Simulation summary

## tetragonal barium chromium arsenide (BaCr₂As₂) in I4/mmm, (101) surface plane, 3.8 Å thick
r2SCAN results
remark: not the ground state; doubtful: it includes the strain energy of another functional's geometry
E_surf: 0.72 J/m²

## GeSb2Se2Te2 in R3m
TPSS results
remark: doubtful: it includes the strain energy of another functional's geometry
formation energy per atom: -0.19 eV/atom

## InGaSeTe in P3m1, Si substituting for Ga (next to 1 In and 3 Te), 1 in 8
PBE+D3(BJ) results
lattice parameter a: 4.053 Å
lattice parameter c: 16.48 Å
average of the 4 shortest interatomic distances from the doping site: 2.608 Å
change in average atomic volume: -0.160 %

## rhombohedral copper gallium sulfide (CuGaS₂) in R3̄m, neutral V_Ga defect, supercell of 28 atoms
PBEsol results
DOS within ~0.4 eV of EF: 0.433 states/eV per atom

## Si2CGe in Pmn21
PBE results
DOS within ~0.2 eV of EF: 0.120 states/eV per atom

## triclinic tantalum tungsten silicide (TaWSi₄) in P1̄
AM05 results
DOS within ~0.4 eV of EF: 0.241 states/eV per atom

## orthorhombic In₂Ga₂PAs₃ in Pmm2, neutral In_P defect, 32-atom supercell, referenced to the pure elements
LDA results
remark: doubtful: it includes the strain energy of another functional's geometry
formation energy E_f: 1.57 eV

## zinc-blende HgSe in F-43m, (110) surface, 10.9 Å film
rSCAN results
E_vac − E_VBM: 5.57 eV
experimental value: HgSe (F-43m): ionisation energy 5.8 eV (photoelectric threshold)

## rock salt CaO(110) surface in Fm3̄m, 5.1 Å thick
HSE06@PBE results
electron affinity: 1.67 eV
experimental value: CaO (Fm-3m): electron affinity 0.8 eV (approximate)

## MgHg4S5 in R3m
PBE results
compression modulus: 51 GPa

## nickel arsenide (NiAs₂), (111) film, around 10 Å in thickness
r2SCAN results
DOS within ~0.2 eV of EF: 0.420 states/eV per atom

## C in R-3m, sheet, 3 layers
LAK results
remark: doubtful: so small a gap may close between the k-points
calculated VBM–CBM gap: 0.02 eV
experimental value: C (graphene, P6/mmm): band gap 0.0 eV (monolayer)